DFT-PBEsol gives a neutral nickel-on-aluminum antisite in AlCu₃Ni₄ (space group Pmm2) (supercell of 32 atoms) a density of states within about 0.4 eV of the Fermi level of 0.940 states/eV per atom.
DFT-HSE06 predicts that Zn substituting for Al in HfGaAl2 (space group I4/mmm) (1 in 18) has a substitution energy of 0.61 eV.
DFT-r2SCAN predicts that NbRb₂Br₂I₄ (space group C2/m) has a density of states within about 0.4 eV of the Fermi level of 0.751 states/eV per atom.
DFT-r2SCAN gives a tellurium dopant on an aluminum site in TiSi2-type Al₂Ru (1 in every 32 substituted) a net spin moment of the cell of 1.012 μB and a largest spin moment on one atom of 0.191 μB.